Simulation summary

amorphous MoO3 with 4.1 OH per nm² (a model of molybdenum's native oxide), (1-ethyl-1,4-cyclohexadiene)(ethylbenzene)ruthenium adsorbed, 1.46 nm² cell by transition-state theory on optB88-vdW//r2SCAN+rVV10 (remark: not checked against measurements; one patch of a glass that a learned potential made) -> E$_{a}$(molecular desorption, 250 °C) in the Arrhenius rate law 2.18 eV, lg(k$_{des}$/s⁻¹), molecular desorption, T = 150 °C -7.1, lg(k$_{des}$/s⁻¹), molecular desorption, T = 250 °C -2.1, lg(k$_{des}$/s⁻¹), molecular desorption, T = 350 °C 1.3, lg(k$_{des}$/s⁻¹), molecular desorption, T = 450 °C 3.7